Calculations on WMoS3Te (space group P3m1) with LDA yield an atomic volume of 18.6 Å³/atom.